Computed values

1. Mn2NbSe6 (space group C2/m): r²SCAN+rVV10 monolayer thickness between outermost atomic centers 3.10 Å, monolayer strain on release from the crystal -0.5 %, repeat distance per layer in the bulk 5.95 Å, shortest distance between atoms in adjacent layers 3.60 Å
2. beta-Ga2O3 (space group C2/m), Be on Ga's site next to a vacancy of Ga: HSE06 (remark: Be_Ga–v_Ga(+1) can rearrange into a lower defect; a lower state of Be_Ga–v_Ga(+1) may be missing; Be_Ga–v_Ga can rearrange into a lower defect; v_Ga(+1) can rearrange into a lower defect; the host may rearrange around v_Ga(+1); v_Ga can rearrange into a lower defect) pair binding energy (Be_Ga^0 + V_Ga^+ -> (Be_Ga-V_Ga)^+, isolated defects minus complex) 0.65 eV